Calculated properties

compound	symmetry	system	functional	remark	result
ordered MgAl₁.₅Ga₀.₅O₄	R-3m	-	PBEsol	-	electron band mass 0.35 m_e
MgBi₂Te₄	R-3m	+3.6% [0001]/[1-100] shear strain	LDA (VWN)	-	calculated band gap 0.61 eV
TaAgZn₂	P4mm	-	HSE12	-	average volume per atom 15.9 A^3/atom
As2S2Se	R-3m	-	rev-vdW-DF2	-	average volume per atom 21.5 A^3/atom
ordered Zr₀.₇₅Hf₀.₂₅Al₂	P3m1	-	AM05	-	calculated band gap 0.00 eV
Ru3Pd3Ge2Si	P-6	-	PET-OMAD-S (machine-learned potential)	-	minimum optical phonon frequency ω_min at the Γ point (imaginary modes negative) 63.69 1/cm
Zr₂CrN	P-3m1	-	HSE06	-	D(E) averaged from about 0.4 eV below to about 0.4 eV above EF 0.409 states/eV per atom; largest on-site spin moment 4.312 Bohr magnetons
WAlO4	Cmmm	-	rSCAN	-	D(E) averaged from about 0.2 eV below to about 0.2 eV above EF 0.162 states/eV per atom
ZnLaAg₂	R-3m	at the lattice parameters of MgLaAg₂	r²SCAN	without LO-TO splitting	top zone-centre optical mode 131 1/cm
CaMnRhP₂	I-4m2	+1% strain along [100], no Poisson relaxation	MACE-MPA-0 (machine-learned potential)	-	minimum optical phonon frequency ω_min at the Γ point (imaginary modes negative) 142.6 1/cm
VCr₂Co₆Al₃	Immm	-	r²SCAN+rVV10	-	average volume per atom 11.4 A^3/atom
Ti₃ZnN	P6₃/mmc	-	PBEsol	-	bulk elastic modulus 147 GPa